Calculated properties

tetragonal BeSe in P4_2/mnm, at 300 K by r2SCAN → lattice thermal conductivity along the a axis within a single 100 nm grain 15 W/mK, lattice thermal conductivity along the b axis within a single 100 nm grain 15 W/mK, intragrain lattice thermal conductivity along c for a grain size of 100 nm 25 W/mK
wurtzite-derived Mg2N3Sb, N 1s core level by HSE06 → binding energy relative to the valence band maximum 394.08 eV
tetragonal NiRuSb2Ti2 in I-42d, holes by r²SCAN + SOC (remark: The undoped crystal's own electrons and holes change the coefficient by 10 μV/K or more up to 10¹⁹ per cm³ at 600 K and up to 10²⁰ at 900 K, and the second set's often at heavier doping and lower temperature too. Those values, of which some even have their sign reversed, hang on the gap, and on giving electrons and holes the same relaxation time. HSE06 gives these bands a gap of 0.75 eV) → thermoelectric power at 900 K and a carrier density of 1e+18 cm⁻³ -2 μV/K, thermoelectric power at 900 K and a carrier density of 1e+19 cm⁻³ 116 μV/K, thermoelectric power at 900 K and a carrier density of 1e+20 cm⁻³ 341 μV/K, thermoelectric power at 900 K and a carrier density of 1e+21 cm⁻³ 199 μV/K
triclinic Ga2S2Te2Zn in P1 by r2SCAN → powder SHG coefficient 45.2 pm/V, largest nonlinear optical coefficient d with fundamental and second harmonic polarised in the same direction 86.3 pm/V, Miller's delta 0.172 pm/V